Calculated properties

Crystal & Case & Functional & Remark & Result \\
\hline
the reaction Ru(dmpd)2* → Ru(dmpd)* + dmpd* on Ru(0001) & dmpd: 2,4-dimethylpentadienyl & harmonic transition-state theory on optB88-vdW//rev-vdW-DF2 & the same calculation in rev-vdW-DF2 missed its lab check on barriers; the path may rise further; only an estimate, as no saddle converged & decadic logarithm of the forward rate coefficient in s⁻¹ at 200 °C 9.7; decadic logarithm of the forward rate coefficient in s⁻¹ at 300 °C 10.1; decadic logarithm of the forward rate coefficient in s⁻¹ at 400 °C 10.4; common logarithm of the rate constant of the back reaction in s⁻¹ per site, at 300 °C and unit coverages -14.3; log10 of the reaction probability per gas-surface collision at 300 °C 0.0 \\
reaction Ir(C2H4)2(acac)* → Ir(CH3C(O)CC(CH3)O)(C2H4)2* + H* on Ir(211) precovered with 7.7 CO per nm² & 1.82 nm² cell, acac: acetylacetonate & harmonic transition-state theory on rev-vdW-DF2 & this method missed its lab check on clean surfaces' barriers; may be too fast, as any rise to the separated fragments isn't counted & decadic logarithm of the forward rate coefficient in s⁻¹ at 200 °C 7.0; decadic logarithm of the forward rate coefficient in s⁻¹ at 300 °C 8.0; decadic logarithm of the forward rate coefficient in s⁻¹ at 400 °C 8.8; log₁₀ of the reaction probability per gas-surface collision at 300 °C, without blocking by the layer -4.7 \\